Computed values

N2 W1 Zn1 (#186) was studied in r2SCAN, where its bulk/shear modulus ratio equals 2.02, its longitudinal wave speed cL equals 6.40 km/s, its transverse wave speed cT equals 3.50 km/s, its average sound speed v_avg equals 3.90 km/s, its TD equals 530 K and its minimum lattice thermal conductivity κ_min equals 1.5 W m⁻¹ K⁻¹.
K3Mn2SnBr9 (P-3m1) was studied in r2SCAN+U+rVV10 shifted to the HSE06 gap, where its refractive index extrapolated to infinite wavelength equals 1.94, its electronic contribution to the dielectric constant equals 3.78, its real refractive index (589 nm) equals 2.04, its optical anisotropy Δn in the long-wavelength limit equals 0.027, its Δn at 589 nm equals 0.030 and its Abbe's number equals 13.
Within r2SCAN, Mo2 O8 Pb1 Sr1 (#119) is found to have a lead 6s occupation number per atom of 1.9, a DOS-weighted average of E − E_VBM over occupied Pb 6s states of -4.53 eV, a lead 6p occupation number per atom of 0.8, a DOS-weighted average of E − E_VBM over occupied Pb 6p states of -3.29 eV, a molybdenum 4d occupation number per atom of 3.4 and a DOS-weighted average of E − E_VBM over occupied Mo 4d states of -3.71 eV.
Within r2SCAN, Al3 Au4 La2 Mg1 (#115) is found to have a ρλ along the worst axis of 36.9 ×10⁻¹⁶ Ω m².
Pt1 Rh1 W2 (#25) was studied in r2SCAN, where its N(EF) with SOC equals 0.47 per eV per atom and its E_coh with spin-orbit coupling equals 6.60 eV atom⁻¹.
Co3 Si1 (#194) was studied in r2SCAN+SOC, where its MAE per unit volume equals -4.65 MJ/m³, its magnetic anisotropy energy (MAE) equals -0.41 meV per magnetic atom and its spin magnetization equals 1.08 T.
As measured, Se (P3121) has a longitudinal speed of sound of 3350 m/s (293 K) and a Debye temperature of 152 K. As measured, Se (amorphous) has a transverse speed of sound of 0.96 km/s (290 K). Within r2SCAN+rVV10, trigonal Se (#152) is found to have a bulk/shear modulus ratio of 1.77, a longitudinal wave speed cL of 2.72 km/s, a transverse wave speed cT of 1.54 km/s, an average sound speed v_avg of 1.71 km/s, a TD of 170 K and a minimum lattice thermal conductivity κ_min of 0.36 W m⁻¹ K⁻¹.
Mg1 Pd9 V2 (#123) was studied in r2SCAN, where its density of states at the Fermi energy equals 0.80 per eV per atom.
C₆H₁₀N₂Na₂O₁₀S₂Zn (#14) was studied in r2SCAN+rVV10 shifted to the HSE06 gap, where its refractive index extrapolated to infinite wavelength equals 1.59, its electronic contribution to the dielectric constant equals 2.52, its real refractive index (589 nm) equals 1.60, its optical anisotropy Δn in the long-wavelength limit equals 0.082, its Δn at 589 nm equals 0.087 and its Abbe's number equals 66.
Fe2 Ga1 Zn1 (#123) was studied in r2SCAN, where its principal component of the electric field gradient at the iron site equals 3.98 ×10²¹ V/m², its asymmetry parameter of the electric field gradient at Fe equals 0.31, its principal component of the electric field gradient at the zinc site equals -3.85 ×10²¹ V/m², its asymmetry parameter of the electric field gradient at Zn equals 0.00, its magnitude of the Zn quadrupole coupling constant equals 11.3 MHz and its highest Zn NQR frequency equals 3.40 MHz.
Within r2SCAN, Sc8CTe3S3 (R-3m) is found to have an elastic stiffness C11 of 139 GPa, an elastic stiffness C12 of 35.5 GPa, an elastic stiffness C13 of 42.9 GPa, an elastic stiffness C33 of 138 GPa, an elastic stiffness C44 of 52.6 GPa and an elastic stiffness C14 of -13.5 GPa.
AgZnAl2 (P4mm) was studied in r2SCAN, where its Ag 4d partial density of states at the Fermi level per eV per Ag atom equals 0.059, its Zn 3d partial density of states at the Fermi level per eV per Zn atom equals 0.009 and its Al 3p partial density of states at the Fermi level per eV per Al atom equals 0.29.
Within r2SCAN, As1 Bi3 Pd4 Sr2 (#115) is found to have a V/N of 24.3 Å3/atom.
Within r2SCAN, Ge4 La2 Pt3 Si1 (#115) is found to have a closest Pt–Ge contact distance of 2.47 Å, a closest Ge–Si contact distance of 2.57 Å and a closest La–Ge contact distance of 3.33 Å.
Within r2SCAN+U, Ba2 Cu2 La1 Nb1 O8 (#140) is found to have a calculated smallest direct gap of 1.55 eV.
Within r2SCAN, Hf2Mn2In (Cmmm) is found to have a formation energy from the elements of -0.09 eV atom⁻¹.